Within r2SCAN+rVV10, Hg₂SeS(101) in I4̄2d, no. 122 (half a plane of Hg termination above Se) is found to have a tensile surface stress averaged over directions of 0.1 N/m.